DFT results

formula, system, functional, result
first intermediate in the aqueous cleavage of the Si-O bond of Si(NH2)2(OH)-OSiH3 (a cluster model of silicon oxynitride) by water (helped by NH3), "3 further explicit waters, etchant at 1 mol/L, associative path; at this point: adduct", B3LYP-D4/C-PCM, Si–O(leaving group) distance 1.757 Å
second intermediate in the aqueous cleavage of the Si-O bond of Si(OSiH3)2(OH)-OH (a cluster model of SiO2) by HO2⁻ (keeping its O-O bond), "3 further explicit waters, etchant at 1 mol/L, associative path; at this point: adduct", B3LYP-D4/C-PCM, Si–O(leaving group) distance 2.023 Å
homogeneous gas-phase protolytic reaction between SiBr2(OH)2 and H2O producing SiBr(OH)3 and HBr, -, ωB97X-D3(BJ), "newly formed Si–O bond distance in product 1 1.62 Å; Si-O Mayer BO (bond formed, product 1) 1.30; Hirshfeld atomic charge of silicon in product 1 0.51 e; interatomic distance R(H-Br) of the newly created bond in the second product 1.42 Å; H-Br Mayer BO (bond formed, product 2) 0.99"
gas-phase protolysis Si(CH3)(N(CH3)2)(OCH3)2 + CH3OH → Si(N(CH3)2)(OCH3)3 + CH4, -, ωB97X-D3(BJ), "newly formed Si–O bond distance in product 1 1.63 Å; Si-O Mayer BO (bond formed, product 1) 1.21; Hirshfeld atomic charge of silicon in product 1 0.53 e; interatomic distance R(H-C) of the newly created bond in the second product 1.10 Å; H-C Mayer BO (bond formed, product 2) 1.00"
the first transition state in the aqueous cleavage of the Si-O bond of Si(OSiH3)(OH)2-OSiH3 (a cluster model of SiO2) by HF2⁻, "no further explicit waters, etchant at 1 mol/L, associative path; at this point: Si-F forms", B3LYP-D4/C-PCM, Si–O(leaving group) distance 1.675 Å; magnitude of the imaginary vibrational frequency 147 cm-1; length of the partially formed Si-F bond 2.165 Å; angle of the bond being formed to the leaving-group bond 177 °
first transition state in the aqueous cleavage of the Si-O bond of Si(OH)2-O in the ring Si(OH)2O(SiH2O)3 (a cluster model of SiO2) by H3PO4 with H3O⁺, "3 further explicit waters, etchant at 1 mol/L, its parts already together, associative path; at this point: Si-O forms and H transfer", B3LYP-D4/C-PCM, Si–O(leaving group) distance 1.637 Å; magnitude of the imaginary vibrational frequency 93 cm-1; length of the partially formed Si-O bond 2.107 Å; angle of the bond being formed to the leaving-group bond 84 °
the first transition state in the aqueous cleavage of the Si-O bond of Si(OH)3-OB(OH)3⁻ (a cluster model of borosilicate glass) by HF with HCl, "3 further explicit waters, etchant at 1 mol/L, its parts already together, associative path; at this point: Si-F forms", B3LYP-D4/C-PCM, Si–O(leaving group) distance 1.632 Å; magnitude of the imaginary vibrational frequency 174 cm-1; length of the partially formed Si-F bond 2.113 Å; angle of the bond being formed to the leaving-group bond 87 °
first intermediate in the aqueous cleavage of the Si-O bond of SiF3-OAl(OH)3⁻ (a cluster model of a silicate of Al) by water, "3 further explicit waters, in pure water, associative path; at this point: adduct", B3LYP-D4/C-PCM, Si–O(leaving group) distance 1.591 Å
SiF3-OAl(OH)2(H2O) (solvent: water), before the bond indicated by the dash is attacked, B3LYP-D4/C-PCM, Si–O(leaving group) distance 1.558 Å
TS3 structure on the aqueous-phase pathway for Si–O scission of Si(OSiH3)2(OH)-OH (a molecular model of SiO2) by the H2PO4⁻ anion, "3 further explicit waters, etchant at 1 mol/L, associative path; at this point: Si-O breaks", B3LYP-D4/C-PCM, Si–O(leaving group) distance 2.202 Å; magnitude of the imaginary vibrational frequency 108 cm-1
the first transition state in the aqueous cleavage of the Si-O bond of Si(OH)3-OGe(OH)3 (a cluster model of SiGe's oxide) by H2F3⁻, "3 further explicit waters, etchant at 1 mol/L, associative path; at this point: Si-F forms", B3LYP-D4/C-PCM, Si–O(leaving group) distance 1.643 Å; magnitude of the imaginary vibrational frequency 179 cm-1; length of the partially formed Si-F bond 2.184 Å; angle of the bond being formed to the leaving-group bond 83 °
SiO2 model cluster SiF3-OSiH3 at the first transition state of its silicon–oxygen bond cleavage by HF in aqueous medium, "1 further explicit water, etchant at 1 mol/L, associative path; at this point: Si-F forms and H transfer", B3LYP-D4/C-PCM, Si–O(leaving group) distance 1.603 Å; magnitude of the imaginary vibrational frequency 252 cm-1; length of the partially formed Si-F bond 2.144 Å; angle of the bond being formed to the leaving-group bond 84 °